Simulation summary

Within DD-RSH-CAM, Pd on Cd's site in Mg3CdTe4 (P-43m) (an ordered alloy) is found to have a nearest-neighbour Pd–Te distance, charge state +1 of 2.67 Å, a displacement of Pd from the lattice site in charge state +1 of 0.02 Å, a nearest-neighbour Pd–Te distance, charge state -1 of 2.75 Å, a displacement of Pd from the lattice site in charge state -1 of 0.01 Å, a nearest-neighbour Pd–Te distance, charge state -2 of 2.70 Å and a displacement of Pd from the lattice site in charge state -2 of 0.02 Å.